Calculated properties

Mg3 Pt1 (space group P6₃cm) (relaxed using the r2SCAN functional) was studied in r2SCAN + SOC, where its mean Fermi velocity equals 6.34 ×10⁵ m/s. Within HSE06, As6 Cd2 La3 (space group C2/m) (r2SCAN-optimized geometry with lattice parameters b < c < a) is found to have a mean Fermi velocity of 14.0 ×10⁵ m/s.